DFT results

r2SCAN ΔSCF on r2SCAN+rVV10 geometries predicts that a surface Ga atom (bonded to 4 O; 4.7 Å below the adsorbate-free surface's top heavy atom) beside intact adsorbed TaCl5 on a-InGaZnO$_{4}$ functionalized with OH at 6.9 groups/nm² (0.86 nm⁻² coverage) (remark: its lab check passed, but had no case like this; one small patch, and a learned potential made the glass; the surface is metastable, as it has a lower form; at best metastable, as a reacted form is lower; a bond of the surface opens) has a core-level Ga 2p3/2 binding-energy shift (relative to the substrate's own line) of -0.15 eV, an initial-state part of the Ga 2p3/2 shift (relative to the substrate's own line) of -0.24 eV and a final-state (screening) part of the Ga 2p3/2 shift (relative to the substrate's own line) of 0.09 eV.
r2SCAN ΔSCF on r2SCAN+rVV10 geometries gives a surface Ga atom (bonded to 3 N, and to O of the adsorbate; level with the adsorbate-free surface's top heavy atom; Ga-N 1.85 to 1.96 Å, Ga-adsorbate O 1.90 Å) beside reacted acetylacetone (enol) (split into C5H7O2 (on Ga) and H (on N)) on clean (10$\bar{1}$0)-oriented GaN surface (1.01 nm⁻² coverage) (remark: its lab check passed, but had no case like this; other products may be lower) a core-level Ga 2p3/2 binding-energy shift (relative to the substrate's own line) of 0.16 eV, an initial-state part of the Ga 2p3/2 shift (relative to the substrate's own line) of -0.14 eV and a final-state (screening) part of the Ga 2p3/2 shift (relative to the substrate's own line) of 0.30 eV.
PBEsol ΔSCF on r2SCAN+rVV10 geometries gives a surface Ga atom (bonded to 3 As, and to N of the adsorbate; 0.2 Å below the adsorbate-free surface's top heavy atom) beside intact adsorbed SiMe3(NMe2) on clean (110)-oriented GaAs surface (0.74 nm⁻² coverage) (remark: its lab check passed, but had no case like this) a core-level Ga 2p3/2 binding-energy shift (relative to the substrate's own line) of 0.10 eV.